| formula | space group | case | functional | remark | result |
|---|---|---|---|---|---|
| cinnabar (HgS) | P3221 | interstitial S | r²SCAN+rVV10 with HSE06 band edges | further charges may be stable | zero-phonon energy for electron capture at a centre of charge +2 1.45 eV; reorganisation energy λ for electron capture by a centre of charge +2 1.04 eV |
| DyNbO4 | I41/a | N on O's site | r²SCAN with HSE06 band edges | further charges may be stable | zero-phonon energy for electron capture at a centre of charge 0 3.58 eV; reorganisation energy λ for electron capture by a centre of charge 0 1.22 eV; average phonon energy for electron capture in charge state 0 57 meV; lower bound to the Huang-Rhys S factor for electron capture at a centre in charge state 0 21.4; classical NMP barrier (e⁻ capture, initial charge state 0) 1.13 eV; vertical emission energy for radiative electron capture by the 0 state 2.35 eV |